Simulation summary

Q: What does vdW-DF-C09 give for InAlAsSb (space group R3m, no. 160)?
A: The volume per atom is 29.1 A^3/atom.

Q: What does rigid-ion Morse (force field) give for SnGeO4 (space group I-4m2, no. 119) (-1.2% axial strain in the [001] direction)?
A: The volume per atom is 11.6 A^3/atom.